With PBEsol on HSE06 geometries, we obtain for a Be–vacancy defect pair (Be_{C}–V_{C}) in diamond (carbon) (charge -1, spin 1/2, about Cs symmetry, nucleus: C with 3 C at 1.50 to 1.51 Å, with the most spin) an isotropic ¹³C hyperfine coupling constant of 176 MHz, an anisotropic ¹³C HFC A_aniso (A∥ = A_iso + 2A_aniso) of 48.4 MHz and a net spin within the atom's Voronoi cell of 0.448 electrons.